Computed values

Q: What does LDA give for a sheet of C (uniaxial strain of +1.5% in the sheet plane, transverse to the shortest primitive vector)?
A: The strain energy is 5.366 meV per atom and the uniaxial stress (tension positive) is 5.179 N/m.

Q: What does MACE-MPA-0 (machine-learned potential) give for hexagonal ordered W0.25Mo0.75N [P-6m2, #187] (-3% isotropic strain within the (0001) plane)?
A: The strain energy is 55.02 meV per atom and the average in-plane stress (tensile positive) is -31.56 GPa.